Q: What does r2SCAN give for Bi3Mo2SbO12 (space group P1)?
A: The m$_h$* along the heaviest direction is 19.11 m_0, the energy separation to the next band at the valence band maximum is 0.58 eV, the smallest energy separation to the next band among states near the valence band maximum is 0.48 eV and the splitting between the spin-up and spin-down valence band maxima is 0.00 eV.

Task: estimate the r2SCAN result for ZrGeO$_4$ (zirconium orthogermanate) (space group I4$_1$/a).
Answer: m$_h$* along the heaviest direction 24.65 m_0, energy separation to the next band at the valence band maximum 0.00 eV, smallest energy separation to the next band among states near the valence band maximum 0.00 eV and splitting between the spin-up and spin-down valence band maxima 0.00 eV